Na2Ag2NiCl6 (No. 12) was studied in r2SCAN+U+rVV10, where its d_NN(Ni–Cl) equals 2.39 angstrom, its d_NN(Ag–Cl) equals 2.68 angstrom and its d_NN(Na–Cl) equals 2.71 angstrom.